Computed values

## Mo-site Ni in free-standing 2H-MoTe<sub>2</sub> single layer
HSE06 results
remark: such sites, shapes and spins missed their lab check
shortest Ni–Te interatomic distance at charge +2: 2.55 Å
q<sub>Bader</sub>(Ni), charge state +2: -0.04 e
shortest Ni–Te interatomic distance at charge +1: 2.58 Å
q<sub>Bader</sub>(Ni), charge state +1: 0.00 e
shortest Ni–Te interatomic distance at charge 0: 2.55 Å
q<sub>Bader</sub>(Ni), charge state 0: -0.01 e

## α-germanium telluride, Ni<sub>i</sub> center
DD-RSH-CAM results
distance between Ni and its nearest neighbor Te in the +2 charge state: 2.68 Å
distance between Ni and its nearest neighbor Te in the +1 charge state: 2.62 Å